harmonic transition-state theory on RPBE//rev-vdW-DF2 gives the elementary step cyclo[C(C(C)(CH3))CHCC(C)CHCH]* -> cyclo[C(C(C)(CH2))CHCC(C)CHCH]* + H* on the Ru(10-11) surface a log10 of the forward rate coefficient in s⁻¹ at 200 °C of 4.0, a log10 of the forward rate coefficient in s⁻¹ at 300 °C of 5.6, a log10 of the forward rate coefficient in s⁻¹ at 400 °C of 6.7 and a log10(k_rev/s⁻¹) at 300 °C, per site at unit coverages of 7.6. harmonic transition-state theory on r2SCAN+rVV10//rev-vdW-DF2 predicts that the reaction CH2CHCH2* → CH2CCH2* + H* on Ir(111) (remark: the same calculation in rev-vdW-DF2 missed its lab check on barriers) has a log10 of the forward rate coefficient in s⁻¹ at 200 °C of 10.1, a log10 of the forward rate coefficient in s⁻¹ at 300 °C of 10.6, a log10 of the forward rate coefficient in s⁻¹ at 400 °C of 10.9 and a log10(k_rev/s⁻¹) at 300 °C, per site at unit coverages of 8.8. harmonic transition-state theory on r2SCAN+rVV10//rev-vdW-DF2 predicts that the bond scission of adsorbed COH that gives CO* and H* on molybdenum (111) (remark: the same calculation in rev-vdW-DF2 missed its lab check on barriers) has a log10 of the forward rate coefficient in s⁻¹ at 200 °C of 10.5, a log10 of the forward rate coefficient in s⁻¹ at 300 °C of 11.0, a log10 of the forward rate coefficient in s⁻¹ at 400 °C of 11.3 and a log10(k_rev/s⁻¹) at 300 °C, per site at unit coverages of 0.6. harmonic transition-state theory on RPBE//rev-vdW-DF2 predicts that the reaction CHCHC* + O* → CCHC* + OH* on the Rh(211) surface (remark: a much lower path may exist) has a log10 of the forward rate constant in s⁻¹ at 200 °C, per site at unit coverages of -4.8, a log10 of the forward rate constant in s⁻¹ at 300 °C, per site at unit coverages of -1.6, a log10 of the forward rate constant in s⁻¹ at 400 °C, per site at unit coverages of 0.6 and a log10(k_rev/s⁻¹) at 300 °C, per site at unit coverages of 0.9. harmonic transition-state theory on RPBE//rev-vdW-DF2 gives the reaction CHCHCHC* + O* → CCHCHC* + OH* on Ni(111) a log10 of the forward rate constant in s⁻¹ at 200 °C, per site at unit coverages of 1.2, a log10 of the forward rate constant in s⁻¹ at 300 °C, per site at unit coverages of 3.4, a log10 of the forward rate constant in s⁻¹ at 400 °C, per site at unit coverages of 5.0 and a log10(k_rev/s⁻¹) at 300 °C, per site at unit coverages of 4.5. harmonic transition-state theory on rev-vdW-DF2 gives breakdown of B2 already adsorbed on mixed nickel/silicon-terminated NiSi(111) into 2 adsorbed boron atoms (remark: this method missed its lab check on barriers; the saddle has no imaginary mode on a rigid slab; the barrier may be too low, as DFT didn't follow the whole path) a log10 of the forward rate coefficient in s⁻¹ at 200 °C of 7.6, a log10 of the forward rate coefficient in s⁻¹ at 300 °C of 8.5, a log10 of the forward rate coefficient in s⁻¹ at 400 °C of 9.1 and a log10(k_rev/s⁻¹) at 300 °C, per site at unit coverages of 3.0. harmonic transition-state theory on r2SCAN+rVV10//rev-vdW-DF2 gives the reaction Ti(N(CH3)2)4* → Ti(N(CH3)2)3* + N(CH3)2* on Si-terminated C54-TiSi2(111) precovered with 8.8 Cl per nm² (A = 1.82 nm²) (remark: the same calculation in rev-vdW-DF2 missed its lab check on clean surfaces' barriers; the surface itself rearranges; an adsorbed state may be short-lived; only a state on top of the layer, and a chemisorbed one may have been missed; the layer rearranges into a higher form than its reference, and a lower one may exist; may include a further rebuilding of the surface; only an estimate, as no saddle converged; may be too fast, as any rise to the separated fragments isn't counted) a log10 of the forward rate coefficient in s⁻¹ at 200 °C of 6.0, a log10 of the forward rate coefficient in s⁻¹ at 300 °C of 6.5 and a log10 of the forward rate coefficient in s⁻¹ at 400 °C of 6.8. harmonic transition-state theory on rev-vdW-DF2 predicts that the reaction AlCl2F* → AlCl2* + F* on Al/Ni-terminated NiAl(110) (remark: this method missed its lab check on barriers) has a log10 of the forward rate coefficient in s⁻¹ at 200 °C of 6.2, a log10 of the forward rate coefficient in s⁻¹ at 300 °C of 7.5, a log10 of the forward rate coefficient in s⁻¹ at 400 °C of 8.3, a log10(k_rev/s⁻¹) at 300 °C, per site at unit coverages of 11.9 and a log10 of the reactive sticking probability at 300 °C of 0.0. harmonic transition-state theory on optB88-vdW//rev-vdW-DF2 predicts that the bond scission of adsorbed BHCl that gives BH* and Cl* on copper (111) (remark: the same calculation in rev-vdW-DF2 missed its lab check on barriers) has a log10 of the forward rate coefficient in s⁻¹ at 200 °C of 7.9, a log10 of the forward rate coefficient in s⁻¹ at 300 °C of 8.8, a log10 of the forward rate coefficient in s⁻¹ at 400 °C of 9.4 and a log10(k_rev/s⁻¹) at 300 °C, per site at unit coverages of 9.1. harmonic transition-state theory on rev-vdW-DF2 gives the reaction AlH(EtCp)* → Al(EtCp)* + H* on Al/Co-terminated CoAl(110) (remark: this method missed its lab check on barriers) a log10 of the forward rate coefficient in s⁻¹ at 200 °C of 12.9, a log10 of the forward rate coefficient in s⁻¹ at 300 °C of 12.9, a log10 of the forward rate coefficient in s⁻¹ at 400 °C of 13.0 and a log10(k_rev/s⁻¹) at 300 °C, per site at unit coverages of 6.6. harmonic transition-state theory on r2SCAN+rVV10//rev-vdW-DF2 gives the bond scission of adsorbed CH3CH2CH3 that gives CH3CH2CH2* and H* on tungsten (110) (remark: the same calculation in rev-vdW-DF2 missed its lab check on barriers) a log10 of the forward rate coefficient in s⁻¹ at 200 °C of 6.5, a log10 of the forward rate coefficient in s⁻¹ at 300 °C of 7.4, a log10 of the forward rate coefficient in s⁻¹ at 400 °C of 8.1, a log10(k_rev/s⁻¹) at 300 °C, per site at unit coverages of -1.7 and a log10 of the reactive sticking probability at 300 °C of -3.8. harmonic transition-state theory on RPBE//rev-vdW-DF2 gives the reaction Ni(CH3CH(CH3)NCHCNCH(CH3)CH3)(iPr-dad)* → Ni(iPr-dad)* + CH3CH(CH3)NCHCNCH(CH3)CH3* on Si-terminated NiSi2(111) (iPr-dad: 1,4-diisopropyl-1,4-diazabutadiene) a log10 of the forward rate coefficient in s⁻¹ at 200 °C of 0.1, a log10 of the forward rate coefficient in s⁻¹ at 300 °C of 2.3, a log10 of the forward rate coefficient in s⁻¹ at 400 °C of 3.9 and a log10(k_rev/s⁻¹) at 300 °C, per site at unit coverages of -4.1.